First-principles data

At the PBE0 level, the Ge-Hf pair (Ge_La–Hf_La) in A-type lanthana shows a binding energy of the complex (positive if bound) for (Ge_La-Hf_La)²⁺ from Ge_La⁺ + Hf_La⁺ of 0.33 eV. According to r2SCAN+rVV10 with HSE06 band edges, S on O's site in C8H6Cl2O4 in Pnma (site 8d at 0.1 0.1 0.12, in equilibrium with the phases into which the crystal would decompose) (remark: Its formation energy is below zero at every Fermi level, so either the crystal takes up this defect in bulk, or a competing phase that would limit it isn't listed) has a defect formation energy at mid-gap of -0.39 eV. According to r2SCAN, a tetragonal ScCrO₄(110) slab in I4₁/amd, No. 141 (outermost layer 2 O, subsurface ScCr) has an E_vac − E_F of 5.49 eV. According to HSE06, S on N's site next to a vacancy of N in BN in F-43m (remark: S_N–v_N can rearrange into a lower defect; v_N can rearrange into a lower defect) has a binding energy of the complex (positive if bound) for p-type limit, E_F = E_v of -1.34 eV and a binding energy of the complex (positive if bound) for E_F = E_v + E_g/2 of -0.21 eV. At the r2SCAN level, the (10-10) surface of Zr4GaC3 in P63/mmc (ending in Ga (out of Zr2GaC2) over 2 Zr (out of Zr4C2), 2 C (out of Zr2GaC2), Zr2Ga (out of Zr2GaC2), Zr2C2 (out of Zr4C2), Zr2C2 (out of Zr2GaC2) and Zr2GaC2) shows an E_vac − E_F of 3.42 eV. According to r2SCAN with HSE06 band edges, a B antisite on the As site (B_As) in cristobalite-type boron arsenate (remark: further charges may be stable) has a zero-phonon transition energy for hole capture by the q = -2 defect of 3.74 eV, a Franck-Condon shift d_FC for capture of a hole by a center of charge -2 of 0.82 eV, a mean phonon energy of the q → q + 1 hole-capture transition with q = -2 of 113 meV, a lower bound on the electron–phonon coupling strength (Huang–Rhys S) for hole capture at defect charge -2 of 7.2, a ΔE_b (classical, nonradiative hole capture, q = -2) of 2.60 eV and a peak photon energy emitted if hole capture by the -2 charge state is radiative of 2.92 eV. According to DD-RSH-CAM, O vacancy in monoclinic LaTaO4 in P21/c (site 4e at 0.16 -0.01 0.14) (remark: further charges may be stable) has a trap level E_t − E_v (2+/+) of 4.76 eV, a trap depth E_c − E_t (2+/+) of 1.42 eV, a trap level E_t − E_v (+/0) of 5.01 eV and a trap depth E_c − E_t (+/0) of 1.17 eV. At the r2SCAN level, a rhombohedral AgMgF₃(101̄4) slab in R3̄c, No. 167 (outermost layer F, subsurface AgMgF) shows a surface relaxation Δz of the outer F atoms (relative to the slab center, outward positive) of -0.27 Å.